We ran r²SCAN+rVV10 on a single Cu adatom on TiN(111), with a full layer of O in the places of the next N (remark: an idealized termination) and found that its shortest adatom–O bond length at the saddle point of the hop with the lowest activation energy is 1.99 angstrom, its height above the topmost atom of the clean surface at the saddle point of the lowest-barrier hop is 1.31 angstrom, its Bader charge at the saddle point for the most favorable hop is 0.80 e and its absolute Hirshfeld spin moment of the adatom at the saddle point of the easiest hop is 0.00 Bohr magnetons.
We ran r²SCAN+rVV10 on a single C adatom on bare α-Al2O3(0001) and found that its shortest adatom–O bond length at the saddle point of the hop with the lowest activation energy is 1.74 angstrom, its height above the topmost atom of the clean surface at the saddle point of the lowest-barrier hop is 1.29 angstrom, its Bader charge at the saddle point for the most favorable hop is -0.35 e and its absolute Hirshfeld spin moment of the adatom at the saddle point of the easiest hop is 0.01 Bohr magnetons.
When one adsorbed Rh atom on the bare (100) surface of MgO is calculated with r²SCAN+rVV10, the shortest adatom–O bond length at the saddle point of the hop with the lowest activation energy is 2.34 angstrom, the height above the topmost atom of the clean surface at the saddle point of the lowest-barrier hop is 1.87 angstrom, the Bader charge at the saddle point for the most favorable hop is -0.21 e and the absolute Hirshfeld spin moment of the adatom at the saddle point of the easiest hop is 1.00 Bohr magnetons.
We ran r²SCAN+rVV10 on a single Mo adatom on Mo(110), with half a layer of O in threefold hollows (2×1) and found that its shortest adatom–O bond length at the saddle point of the hop with the lowest activation energy is 2.02 angstrom, its height above the topmost atom of the clean surface at the saddle point of the lowest-barrier hop is 0.84 angstrom, its Bader charge at the saddle point for the most favorable hop is 0.83 e and its absolute Hirshfeld spin moment of the adatom at the saddle point of the easiest hop is 1.71 Bohr magnetons.